DFT results

BaTaNb2O6 in Amm2, no. 38, neutral Nb self-interstitial, 30-atom cell, from the pure elements; r2SCAN (remark: doubtful: it includes the strain energy of another functional's geometry); energy of formation 2.97 eV
Hg2Zn3S5 in Cm, no. 8, neutral Hg vacancy (site 1 of 2), 30-atom cell, from the pure elements; LDA (remark: doubtful: it includes the strain energy of another functional's geometry); energy of formation 2.17 eV
Mg2SnS3 in Immm, no. 71, neutral S vacancy (site 1 of 2), 30-atom cell, from the pure elements; revTPSS (remark: doubtful: it includes the strain energy of another functional's geometry); energy of formation 3.00 eV
MgZn3O4 in Pm-3m, no. 221, neutral Zn-on-Mg antisite, 32-atom cell, from the pure elements; PBEsol+D3 (remark: doubtful: it includes the strain energy of another functional's geometry); energy of formation 2.94 eV
Mg3H4Se5 in P-3m1, no. 164, neutral H vacancy (site 2 of 2), 36-atom cell, from the pure elements; PBE+D3(BJ); energy of formation 0.87 eV
TaNb2MoAl12 in Pmmm, no. 47, neutral Al vacancy (site 6 of 6), 32-atom cell, from the pure elements; PET-OMat-S (machine-learned potential); energy of formation 1.95 eV
Ag9Ga2Sn in P-3, no. 147, neutral Sn-on-Ga antisite, 36-atom cell, from the pure elements; MACE-MPA-0 (machine-learned potential); energy of formation 0.04 eV
W3Mo2 in I4/mmm, no. 139, neutral H interstitial defect, 25-atom cell, W-rich; PBEsol; energy of formation 0.55 eV
WMoN2 in P3m1, no. 156, neutral N vacancy (site 2 of 4), 32-atom cell, from the pure elements; PBEsol (remark: doubtful: it includes the strain energy of another functional's geometry); energy of formation 2.25 eV
SrHBr in P4/nmm, neutral Br vacancy, 24-atom cell, from the pure elements; PBE (remark: doubtful: it includes the strain energy of another functional's geometry); energy of formation 3.86 eV
anatase IrO2 in I41/amd, neutral H interstitial, 30-atom cell, O-rich; r2SCAN+D3(BJ)-ATM (remark: doubtful: it includes the strain energy of another functional's geometry); energy of formation -0.30 eV
InGa3Se4 in P3m1, no. 156, neutral In vacancy, 32-atom cell, from the pure elements; MACE-MPA-0+D3(BJ) (machine-learned potential); energy of formation 2.85 eV